Simulation summary

| crystal | case | theory | remark | coverage-induced shift of the transition-state energy from its clean-surface value, both relative to the gas phase [eV] |
|---|---|---|---|---|
| chd* → cyclo[CH2CHCHCHCHCH]* + H* on Mo(110) with 10.7 CO nm⁻² preadsorbed | 1.12 nm² cell, chd: 1,3-cyclohexadiene | optB88-vdW//rev-vdW-DF2 | the same calculation in rev-vdW-DF2 missed its lab check on clean surfaces' barriers; it binds differently on the clean surface | 2.61 |
| reaction Ru(chd)(CO)3* → Ru(CO)3* + chd* on Ru(10-15) precovered with 5.9 O per nm² | 1.69 nm² cell, chd: 1,3-cyclohexadiene | rev-vdW-DF2 | this method missed its lab check on clean surfaces' barriers; the barrier may be far too high, as the path may not begin at the reactant's lowest pose; the layer rearranges into a higher form than its reference, and a lower one may exist; the search may have missed a lower arrangement of the layer; the clean surface was searched harder than the layer; DFT didn't follow the whole path; it binds differently on the clean surface; the clean surface's value is doubtful | 2.25 |
| elementary step Rh(hfac)(CO)2* → Rh(CF3C(O)CC(CF3)O)(CO)2* + H* on O-precovered Rh(211) (5.6 O/nm²) | 1.78 nm² cell, hfac: hexafluoroacetylacetonate | rev-vdW-DF2 | this method missed its lab check on clean surfaces' barriers; it binds differently on the clean surface | 1.94 |
| W(CH3)6(ads) → W(CH2)(CH3)5(ads) + H(ads) on WSi2(112) (tetragonal, Si termination, Cl precoverage 6.4 nm⁻²) | supercell area of 1.24 nm² | rev-vdW-DF2 | this method missed its lab check on clean surfaces' barriers; the layer has a lower arrangement that the search missed; the surface itself rearranges; the layer rearranges into a higher form than its reference, and a lower one may exist; may include a further rebuilding of the surface; only an estimate, as no saddle converged; the clean surface's value is doubtful | 0.56 |